With LDA, we obtain for scheelite-type LuAsO4 (remark: doubtful: it includes the strain energy of another functional's geometry) a formation energy per atom of -2.7 eV per atom.
With r2SCAN, we obtain for ordered Sn0.5Ge0.5 (C2/m) a lowest zone-center optical phonon frequency (negative if imaginary) of 44.93 cm-1.
With PBEsol, we obtain for In1 Sr4 Zn1 (P4/mmm) a DOS within ~0.2 eV of EF of 0.786 states/eV per atom, a G_VRH of 14.30 GPa, a VRH-averaged elastic modulus E of 34.62 GPa, an elastic stiffness coefficient c11 of 42.17 GPa, an elastic stiffness coefficient c12 of 7.07 GPa and an elastic stiffness coefficient c13 of 13.02 GPa.
With PET-OMat-S (machine-learned potential), we obtain for C1 N5 Ta6 (P-6m2) an elastic stiffness coefficient c44 of 174.9 GPa, a Poisson's ratio from the Hill-averaged bulk and shear moduli of 0.241, a polycrystalline longitudinal elastic wave velocity vl of 6.437 km/s, a transverse sound velocity vt of the polycrystalline aggregate of 3.759 km/s and a ΘD (elastic) of 557.4 K.
With PBEsol, we obtain for Ga2 Mg1 Se1 Te3 (P1) a theoretical band gap Eg of 1.5 eV.
Calculations on La2 Pt1 Zn1 (Amm2) with HSE06 yield a DOS within ~0.2 eV of EF of 0.728 states/eV per atom, an average vF of 3.157 10⁵ m/s, a G_VRH of 13.52 GPa, a VRH-averaged elastic modulus E of 37.20 GPa, a Poisson's ratio from the Hill-averaged bulk and shear moduli of 0.376 and a polycrystalline longitudinal elastic wave velocity vl of 2.859 km/s.
Calculations on MgCd3S2Se2 (R3m) with PET-OMAD-S (machine-learned potential) yield an average volume per atom of 26 Å³ per atom.
Calculations on O4 Si1 Sr2 (I4/mmm) with TM yield an average volume per atom of 12 Å³ per atom.
Calculations on B1 Ru3 Ta1 (Pm-3m) with PBEsol yield a lowest zone-center optical phonon frequency (negative if imaginary) of 89.33 cm-1, a λ of 0.203 and an electron mean free path (EMFP) at room temperature of 13.75 nm.
With HSE06, we obtain for Al1 B4 W1 (P6/mmm) a formation energy per atom of -0.1 eV per atom.
With HSE06, we obtain for Ca1 Pd2 Sn1 (R-3m) (+4.5% uniaxial deformation along [1-100], cell otherwise fixed) (remark: without LO-TO splitting) a highest optical phonon frequency at Γ of 212 cm-1.
With HSE06, we obtain for Ba1 O3 Sr2 (Immm) an average volume per atom of 18 Å³ per atom.
Calculations on Mg1 O6 Pd3 (Cmmm) with PET-OMat-S (machine-learned potential) yield a G_VRH of 69.43 GPa, a VRH-averaged elastic modulus E of 183.1 GPa, a Poisson's ratio from the Hill-averaged bulk and shear moduli of 0.318, a polycrystalline longitudinal elastic wave velocity vl of 6.350 km/s, a transverse sound velocity vt of the polycrystalline aggregate of 3.279 km/s and a ΘD (elastic) of 487.0 K.
With r2SCAN, we obtain for Ga5 Sr1 (P6/mmm) an average volume per atom of 21 Å³ per atom.
Calculations on KNaCu2Se2 (P-3m1) (-2% biaxial strain in the (0001) plane) with r2SCAN yield an average volume per atom of 21 Å³ per atom.
Calculations on Bi2 O8 Sb1 V1 (I-4) (P = 20 GPa) with r2SCAN yield a lowest zone-center optical phonon frequency (negative if imaginary) of 48.27 cm-1, a mean electronic dielectric constant ε∞ of 6.340, a mean long-wavelength refractive index of 2.518 and a Δn (ne − no) of -0.103.
With PBEsol, we obtain for Al1 Ba1 Pt4 (F-43m) an average volume per atom of 19 Å³ per atom.
With PET-OMAD-S (machine-learned potential), we obtain for Ag1 Pd2 Pt5 (Amm2) a G_VRH of 57.46 GPa, a VRH-averaged elastic modulus E of 158.9 GPa, a Γ-point frequency of the computational cell's topmost phonon branch of 219.0 cm-1, an energy of mixing ΔE_mix (reference states: Ag3Pt5 and Pd3Pt5, both in space group Amm2) of -6.671 meV/atom, a Poisson's ratio from the Hill-averaged bulk and shear moduli of 0.382 and a polycrystalline longitudinal elastic wave velocity vl of 4.111 km/s.
Calculations on Ge1 S1 Sb4 Te6 (P-3m1) with HSE06 yield a theoretical band gap Eg of 0.5 eV.
Calculations on Pt1 Ta1 (Pmma) (ε_[001] = -2%, uniaxial) with EAM (force field) (remark: doubtful: it relaxed to a cell whose proportions differ from the given one's by over 8%) yield an average volume per atom of 17 Å³ per atom.
With HSE03, we obtain for τ-MnAl (P4/mmm) (-2.4% (110) biaxial strain, out-of-plane dimension fixed) a DOS within ~0.2 eV of EF of 0.378 states/eV per atom, a spin polarization around the Fermi energy of -48.03 % and a largest on-site spin moment of 3.833 μB. Measurements on unstrained MnAl (τ, P4/mmm) find an ordered moment of 1.94 μB (for Mn).
Calculations on F6 K1 Os1 (R-3) with MS0 yield a total magnetic moment per atom of 0.4 μB per atom.
With MACE-MPA-0+D3(BJ) (machine-learned potential), we obtain for Ga4 O7 Sr1 (C2/c) (ε_[001] = -0.8%, uniaxial) (remark: without LO-TO splitting) a highest optical phonon frequency at Γ of 767 cm-1.
With r2SCAN, we obtain for Cl6 Na2 Pb1 Sn1 (R3) a static dielectric constant of 17.
Calculations on F6 K1 Na1 Ti1 (P312) ((10-10) in-plane biaxial strain of +3%) with r2SCAN yield a theoretical smallest valence-to-conduction band gap at the same k-point of 5.631 eV.
With LDA, we obtain for I4 Mg1 V1 (R-3m) a total magnetic moment per atom of 0.5 μB per atom.
With HISS, we obtain for Ni1 Rh1 Sr1 (Imma) a DOS within ~0.2 eV of EF of 0.453 states/eV per atom.
Calculations on As5 B1 Ga4 (R3m) (ε_[11-20] = +0.5%, uniaxial) with HSE06 yield a theoretical band gap Eg of 0.6 eV.
With PBEsol, we obtain for Ba2GeSiN4 (I-4) (remark: without LO-TO splitting) a highest optical phonon frequency at Γ of 858 cm-1.
Calculations on ordered Ga2S2Te0.5Se0.5 (Imm2) with HSE06 yield a theoretical smallest valence-to-conduction band gap at the same k-point of 3.109 eV.
Calculations on Ni2 P2 Zr1 (I4/mmm) with HSEsol yield a DOS within ~0.2 eV of EF of 0.165 states/eV per atom.
With PBEsol, we obtain for Ca3 Sn1 Te4 (I-42m) a bulk modulus K of 27 GPa.